At the HSE06 hybrid DFT level, the (100) surface of In2AlAs2Sb in I-4m2 (6.5 Å film) shows an IP of 5.03 eV.

According to mBEEF, Pd substituting for Ni (site 3 of 5) in Fe4Co3Ni9 in P-4m2 (11.1% Pd) has a density of states within about 0.4 eV of the Fermi energy of 0.576 states/eV per atom, a degree of spin polarisation around E_F of -50.55 %, a total magnetization of the cell of 23.38 μ_B and a max. atomic spin moment m_s of 3.228 μ_B.

At the HSE06 hybrid DFT level, a V_Rh⁰ center in calcium rhodium phosphide (CaRh4P3) in P4/mmm (32-atom cell, μ_i = μ_i(pure element)) (remark: doubtful: it includes the strain energy of another functional's geometry) shows an energy of formation of 2.29 eV.

According to r2SCAN meta-GGA, a Te_Br center (site 2 of 2) in Br2CaH2O2Pb in Cm (1 in every 8 substituted) has a total magnetization of the cell of 1 μ_B and a max. atomic spin moment m_s of 0.519 μ_B.

At the vdW-DF3-opt1 level, the (010) surface of Sc2AlNbO7 in Cm (13.3 Å film) shows a CBM depth below vacuum of 2.74 eV.

According to MACE-MPA-0 (machine-learned potential), a Cu_Ga center (site 1 of 2) in ordered FeGa0.5Al0.5 in Pm-3m (1 in every 8 substituted) has a substitution energy E_sub of 0.60 eV.

At the HSE06 hybrid DFT level, a (10-11) thin film of intermetallic Au4InGa2 (≈11-Å-thick layer with the outermost Ga substituted by Sn, indices in the ordered crystal's lattice basis) shows a density of states within about 0.2 eV of the Fermi energy of 0.312 states/eV per atom.

At the mBEEF level, a V_P⁰ center (site 2 of 4) in AlInPSb in Cm (calculated in a cell of 32 atoms) (remark: doubtful: the moment doesn't fit the electron count, so bands are partly filled on this k-mesh) shows a total magnetization of the cell of 0.893 μ_B and a max. atomic spin moment m_s of 0.094 μ_B.